At the r2SCAN level, Cr substituting for Mn in SrMnNiAs2 in I-4m2 (1 in 5) shows an a of 4.012 angstrom, a lattice constant c of 12.30 angstrom, an average distance from the dopant site to its 4 nearest neighbors of 2.412 angstrom and a relative change in mean atomic volume of -0.061 %.
At the r2SCAN level, the (110) surface of Hf5VRu4 in P4/mmm (4.5 Å film) (remark: not the ground state; doubtful) shows a DOS within ~0.2 eV of E_F of 0.696 states/eV per atom.
According to r²SCAN+rVV10, the Sc-Fe-In-Ga compound Sc8Fe2InGa5 in I4/mmm, tetragonal (remark: doubtful: the cells may be in different spin or electronic states, so their differences needn't come from the stated change) has an E_mix (ref. Sc4FeGa3 and Sc4FeIn3, both P4/mmm) of 12.82 meV atom⁻¹.
At the HSE06 level, a neutral missing Te atom in Na2 O6 Si1 Te1 in R3, rhombohedral (supercell size: 40 atoms) shows a maximum local spin moment of 0.756 μB.
According to HSE12, the rubidium chromium iodide RbCrI3 in C2/m, monoclinic has a computed energy band gap of 2.63 eV.
At the MACE-MPA-0 (machine-learned potential) level, the Pd-Cu-Sn compound Pd2Cu2Sn in C2/m, monoclinic shows a bulk modulus B of 119 GPa.
At the r2SCAN level, the (11-20) surface plane of Rh-Cu-Al compound RhCu3Al6 in P3m1, trigonal (film thickness 4.1 Å) shows a DOS within ~0.2 eV of E_F of 0.464 states/eV per atom.
According to DD-r²SCANH, H substituting for O (next to 4 Al) in MgAl2O4 in Cmcm (1 in 40) has a computed largest energy gap near the Fermi level of 5.324 eV, a computed energy separation between the highest filled and lowest empty states of 3.835 eV, a total magnetic moment per cell of 1 μB and a maximum local spin moment of 0.086 μB.
According to r2SCAN, an As-for-S substitution (site 4 of 4) in weissbergite (thallium antimony disulfide) in P-1, triclinic (sublattice concentration 1/16) (remark: doubtful: it includes the strain energy of another functional's geometry) has a substitutional energy of 1.97 eV.
According to r2SCAN, a Ca-for-Ba substitution in barium niobium oxide BaNb4O6 in P4/mmm, tetragonal (sublattice concentration 1/4) has a substitutional energy of 1.00 eV.
According to PBEsol, the calcium palladium gallium germanide Ca2Pd3GaGe4 in P-4m2, tetragonal has a DOS within ~0.4 eV of E_F of 0.386 states/eV per atom.
According to r²SCAN+D3(BJ)-ATM, hexagonal Laves phase MgIr2 has a DOS within ~0.4 eV of E_F of 0.685 states/eV per atom.
At the WC level, 1T-palladium ditelluride shows a DOS within ~0.4 eV of E_F of 0.487 states/eV per atom.
According to PBEsol, the (1 0 0) surface plane of strontium iridium germanide SrIr2Ge2 in I4/mmm, tetragonal (film thickness 8.4 Å) has a surface energy σ of 1.50 J m⁻².
According to HSE06+D3, the magnesium vanadium iodide MgVI4 in P2/m, monoclinic has a m_h* (harmonic average over directions) of 2.480 mₑ and a maximum local spin moment of 2.681 μB.
At the HSE12 level, the (0 0 1) surface plane of potassium thallium bromide K2TlBr3 in Immm, orthorhombic (film thickness 13.9 Å) shows a computed minimum vertical band gap of 4.798 eV.